First-principles data

argutite (germanium(IV) oxide), interstitial hydrogen neighboring aluminum replacing germanium (H_i–Al_Ge), charge 0, C1 symmetry | r²SCAN | length of the defect's H-O bond: 0.984 angstrom | H···O distance from the defect H atom to the nearest acceptor it points toward: 1.967 angstrom | interatomic distance d_Al–O from the defect Al, averaged over 4 adjacent O atoms: 1.867 angstrom | total spin magnetic moment: 0 Bohr magnetons